Simulation summary

The etch step *AlF + HF(g) → *AlF-F + H (on 1 O) (HF splitting its H-F bond; once the site has reacted with 1 HF) on bare alpha-Al2O3(0001) (lateral cell area of 1.37 nm²) was studied in transition-state theory on r²SCAN+rVV10 (remark: not checked against measurements; a barrierless path may exist), where its lg(r/s⁻¹) per free surface site at 250 °C, starting from the gas at a pressure of 1 Torr equals 3.7, its lg(r/s⁻¹) per free surface site at 600 °C, starting from the gas at a pressure of 1 Torr equals 2.9, its log10 k (k in s⁻¹) at 25 °C, starting from the adsorbed state equals 3.6, its log10 k (k in s⁻¹) at 250 °C, starting from the adsorbed state equals 7.0 and its log10 k (k in s⁻¹) at 600 °C, starting from the adsorbed state equals 8.9.
Within r²SCAN+rVV10, Pt adatom on freestanding 1H-MoS2 (monolayer) with a triple S-column vacancy around one ring (adsorbed state, relaxed) (remark: this method missed its lab check) is found to have an absolute out-of-plane displacement from the sheet mid-plane of 1.69 angstrom.
A free-standing 3.07 nm thick (111) film of cobalt disilicide (#225) (30 atomic layers, Si termination top and bottom, bulk-truncated d_12(Si–Co) = 0.77 Å, ordered N adatoms (8.2 nm⁻²) on the top face only, 300 K, I ∥ [10-1], site-projected within atomic spheres) was studied in r2SCAN meta-GGA (remark: the adsorbed layer is unstable against desorbing as molecules), where its ballistic conductance projected onto layer 24 from the top (Si), normalised to the total equals 1.1 %, its ballistic conductance projected onto layer 25 from the top (Si), normalised to the total equals 1.1 %, its ballistic conductance projected onto layer 26 from the top (Co), normalised to the total equals 7.9 %, its ballistic conductance projected onto layer 27 from the top (Si), normalised to the total equals 1.1 %, its ballistic conductance projected onto layer 28 from the top (Si), normalised to the total equals 1.3 % and its ballistic conductance projected onto layer 29 from the top (Co), normalised to the total equals 10.1 %.
Within r2SCAN meta-GGA, polar orthorhombic HfO2 whose cation sites are 6.25% Al and 6.25% Y, with 3.12% of the O sites vacant to compensate (fully relaxed, one Hf28Al2Y2O62 SQS, lowest unconstrained polarization switching pathway found for 32 f.u.) (remark: not checked against measurements; the polar phase is strongly distorted) is found to have a polarization switching barrier of 26.0 meV per formula unit.
Within a mean-field microkinetic model on optB88-vdW//rev-vdW-DF2 (worse than guessing on published processes), the Ru(C6H6)(TMM)/HCOOH process for thermal ALD of Ru on Ru(0001) (doses: 10 Pa for 2 s then 100 Pa for 10 s, with 5 s purges, tmm: trimethylenemethane) (remark: this model missed its lab check; the model has no sink for the precursor's carbon, so any that stays limits growth; no growth of Ru, with solid C favoured; that may be false, as this functional puts deposition too far uphill) is found to have a net areal density of Ru atoms added per cycle at 100 °C of 0.00 atoms/nm², a net areal density of Ru atoms added per cycle at 200 °C of 0.00 atoms/nm² and a net areal density of Ru atoms added per cycle at 300 °C of 0.14 atoms/nm².
gaseous SiH(OiPr) (name: hydrido(isopropoxo)silicon) was studied in ωB97M-V//ωB97X-D3(BJ) (remark: not checked against measurements), where its ionization energy (adiabatic) equals 8.21 eV.
NiBi3 (#62) (after r2SCAN structural relaxation, unit cell with b < a < c) was studied in LAK + Boltzmann transport with a constant mean free path (remark: the same calculation in r2SCAN missed its lab check; without dispersion, so weakly bound layers or chains may lie too far apart; a component's sign depends on the scattering that is assumed; so anisotropic that a polycrystal's value can lie far from the mean), where its 295 K ordinary Hall coeff. (low field, B along a, − for electrons, + for holes) equals 2.89 ×10⁻¹⁰ m³/C, its ordinary Hall effect (OHE) coefficient in a weak b-axis magnetic field at 295 K (negative for electrons) equals 3.97 ×10⁻¹⁰ m³/C, its low-field ordinary R_H (295 K, H ∥ c) equals 5.08 ×10⁻¹⁰ m³/C and its directionally averaged low-field Hall coefficient R_0 at T = 295 K equals 3.98 ×10⁻¹⁰ m³/C.
the antipolar Pbca phase of HfO2 with uncompensated oxygen vacancies at 6.25% of the oxygen sites (no external stress, supercell composition Hf32O60) was studied in HSE06 on r²SCAN+rVV10 geometries (remark: not checked against measurements), where its highest occupied level relative to that of the polar Pca2_1 phase, aligned at the anions equals -0.08 eV and its conduction band minimum relative to that of the polar Pca21 phase (aligned at the anions) equals 0.20 eV.
The initial uptake of RuO4 after the inhibitor benzotriazole (100 Pa; a full layer wherever it stays) on clean Cu(111) vs. SiOCH modelled as methylated a-SiO2 with 2.8 Si-CH3/nm² and 1.4 OH/nm² (precursor gas at 10 Pa) was studied in transition-state theory on optB88-vdW//r²SCAN+rVV10 (no better than guessing on published processes) (remark: r2SCAN+rVV10 missed its lab check on sticking probabilities; first steps on ideal surfaces, not a film's selectivity; one patch of a glass that a learned potential made; the slab may have a lower form; this approach missed its lab check on selectivity; uptake on Cu(111) is rough; uptake on SiOCH may be too low), where its log10(R_Cu(111)/R_SiOCH) for uptake at 150 °C equals 6.9, its log10(R_Cu(111)/R_SiOCH) for uptake at 250 °C equals 5.7 and its log10(R_Cu(111)/R_SiOCH) for uptake at 350 °C equals 4.9.
Within rev-vdW-DF2, platinum cluster (n = 2) on a monolayer WS2 support (unreacted adsorbed state) (remark: the same calculation in r2SCAN+rVV10 missed its lab check) is found to have an energy of the heaped or upright form less the flat-lying form of 0.52 eV.
the gas-phase reaction GeCl(NH2)3 → Ge(NH2)3 + Cl was studied in ωB97M(2)//PBE0-D3(BJ), where its bond dissociation enthalpy (BDE) at 298 K equals 417.7 kJ mol⁻¹.
Within PBEsol ΔSCF on HSE06 geometries, a Si atom (bonded to 1 O at 1.66 Å and 2 Si at 2.38 Å; 1.5 Å from the defect's centre; 0.9 Å into the Si from the interface) at an O vacancy (charge 0; 0.3 Å into the Si from the interface) in a stack of SiO2 on Si(001) under 1.5% biaxial tension (remark: atoms' shifts narrowly missed their lab check; one small model of the interface; the frozen core made Si's shifts 12% too large in test molecules) is found to have a change in the same atom's Si 2p binding energy on introducing the defect of -0.60 eV, an initial-state Si 2p binding energy shift relative to the same atom in the defect-free structure of -0.09 eV and a ΔE_B^final(Si 2p), screening term only, vs. the same atom without the defect of -0.51 eV.
Within HSE06-D3(BJ)//r²SCAN+rVV10, the reaction Si2H6(g) → SiH3* + SiH3* (dissociative adsorption) at two neighbouring rebonded atoms at a step's foot (bare Ge and bare Ge) on otherwise H-covered Si(001)-2×1 with rebonded SB steps (4.73 nm² cell) (remark: r2SCAN+rVV10 missed its lab check on barriers) is found to have an activation energy with respect to the adsorbed reactant of 0.33 eV, a ΔE_TS with reactants at infinite separation as reference of -0.32 eV, a backward reaction barrier of 2.27 eV and an overall reaction barrier, maximum energy rise from any state to a subsequent state of 0.33 eV.
A Ga atom (bonded to 4 O; 2.93 Å from the defect) at an O vacancy holding one H (charge -1; as H on metal; the missing O was bonded to 2 In and 1 Ga; nearest metals Ga at 1.8 Å, In at 1.8 Å, In at 2.0 Å, Ga at 3.2 Å and Ga at 3.2 Å) in amorphous In-Ga-Zn-O (In:Ga:Zn = 1:3:2) was studied in HSE06 on r²SCAN geometries (remark: such values missed their lab check; a learned potential made the glass; it may ionize in a larger cell; metals trap two of the electrons, and in HSE06 such forms are almost never as stable as charge +1), where its quadrupole interaction constant C_Q of the ⁷¹Ga nucleus equals 14.6 MHz.
The reaction N-H* + GaMe3 → N-GaMe2* + CH4 (first ligand exchange) on β-Si3N4(0001) surface with 6.0 NH2/nm² and 6.0 NH/nm² (1.50 nm² slab cell) was studied in transition-state theory on HSE06-D3(BJ)//r²SCAN+rVV10 (remark: r2SCAN+rVV10 missed its lab check on barriers), where its log rate (base 10, s⁻¹ per free site) with the gas at 1 Torr as the initial state, at 200 °C equals -3.6, its log rate (base 10, s⁻¹ per free site) with the gas at 1 Torr as the initial state, at 300 °C equals -3.1, its log rate (base 10, s⁻¹ per free site) with the gas at 1 Torr as the initial state, at 400 °C equals -2.7, its log10 k (s⁻¹) for barrier crossing from the adsorbed state, 100 °C equals -5.0, its log10 k (s⁻¹) for barrier crossing from the adsorbed state, 200 °C equals -1.2 and its log10 k (s⁻¹) for barrier crossing from the adsorbed state, 300 °C equals 1.2.
Within r2SCAN meta-GGA, the inclusion of four hexagonally stacked layers on (111) in palladium (#225) (for the pair of bounding faces) (remark: rough) is found to have an excess volume per unit fault area, ΔV/A of 0.09 angstrom.
gallium nitride (#186) (hexagonal wurtzite, stretched by the same strain along both axes in (11-20), thickness unconstrained) was studied in r2SCAN meta-GGA (remark: past the first instability in r2SCAN), where its true stress averaged over the two in-plane directions at ε_biax = 14% equals 34.5 GPa, its true stress averaged over the two in-plane directions at ε_biax = 16% equals 34.7 GPa and its true stress averaged over the two in-plane directions at ε_biax = 18% equals 33.9 GPa.
Within ωB97M-V/SMD//B3LYP-D4 with no outer waters, the aqueous conversion of [Cu(NO2)(H2O)3] (roughly tetrahedral, singlet, ligand bound by 1 N) to [Cu(NO2)(H2O)2] (T-shaped, singlet, ligand bound by 1 N) (balanced by liquid water; ligand, in any protonation state: nitrite) (remark: not checked against measurements) is found to have a standard-state Gibbs free energy change (25 °C) of -2.9 kJ mol⁻¹.
Within r2SCAN meta-GGA, an O atom (bonded to 1 In, 1 Ga and 1 Zn; 2.67 Å from the defect) at an O vacancy holding one H (charge -1; as H on metal; the missing O was bonded to 1 In and 2 Ga; nearest metals Ga at 1.9 Å, In at 2.5 Å, Ga at 2.7 Å, In at 3.0 Å and In at 3.6 Å) in amorphous In-Ga-Zn oxide (In:Ga:Zn = 1:2:1) (remark: such values missed their lab check; a learned potential made the glass; metals trap two of the electrons, and in HSE06 such forms are almost never as stable as charge +1; includes a lasting rearrangement of the glass) is found to have a ¹⁷O quadrupolar coupling constant C_Q of 5.69 MHz and an electric field gradient asymmetry parameter of 0.35.
Within PBE0-D3(BJ)//ωB97X-D3(BJ), gaseous CHI3 (name: triiodomethane) (remark: not checked against measurements) is found to have an AIE (cation rearranges) of 8.90 eV, an electron affinity (vertical) of 1.07 eV, an electron affinity (adiabatic) of 1.64 eV and an anion vertical detachment energy of 2.52 eV.
Within PBEsol on HSE06 geometries, Ge on Si's site next to a vacancy of O in α-quartz SiO2 (P3221) (charge +1, spin 1/2, about C1 symmetry, nucleus: Ge with 3 O at 1.75 Å, part of the defect and with the most spin) (remark: this charge is never the stable one; the isotropic part lacks core polarization) is found to have an isotropic ⁷³Ge hyperfine constant of -622 MHz and a ⁷³Ge dipolar hyperfine constant T (A∥ = a_iso + 2T) of -20.5 MHz.
Hf3Ge2 (#127) (after r2SCAN structural relaxation) was studied in r²SCAN + spin-orbit coupling + Boltzmann transport with a constant mean free path (remark: not checked against measurements), where its transverse ordinary magnetoresistance Δρ/ρ_0 (three-axis mean, B × mean free path = 100 T·nm) equals 1.2 %, its transverse ordinary magnetoresistance Δρ/ρ_0 (three-axis mean, B × mean free path = 1000 T·nm) equals 32 %, its longitudinal orbital magnetoresistance Δρ/ρ at Bℓ = 100 T nm, averaged over three axes equals 0.28 % and its longitudinal orbital magnetoresistance Δρ/ρ at Bℓ = 1000 T nm, averaged over three axes equals 5.4 %.
Within r2SCAN meta-GGA, an In atom (with a share of the trapped electrons; neighbours O at 2.13, 2.26, 2.32, 2.33 and 2.60 Å; nearest metal In at 2.93 Å; 2.01 Å from the defect) at an O vacancy holding one H (charge -1; as H on metal; the missing O was bonded to 2 In, 1 Ga and 1 Zn; nearest metals In at 1.6 Å, In at 2.0 Å, Zn at 2.2 Å, Ga at 3.3 Å and Ga at 3.4 Å) in amorphous InGaZnO4 (remark: not checked against measurements; a learned potential made the glass; metals trap two of the electrons, and in HSE06 such forms are almost never as stable as charge +1; without the cell's charged background, about 0.2 eV higher per unit of positive charge; with the core hole its sign may differ) is found to have a ΔE_B(In 1s, initial state) with respect to the pristine-film In average of 0.03 eV and an initial-state contribution to the In 1s binding energy shift, referenced to the same atom with no defect present of 0.12 eV.
the gas-phase dissociative electron attachment e⁻ + InMe(OtBu) → InMe + OtBu⁻ was studied in B2GP-PLYP-D3(BJ)//ωB97X-D3(BJ) (remark: not checked against measurements), where its 0 K thermochemical threshold energy equals 0.18 eV.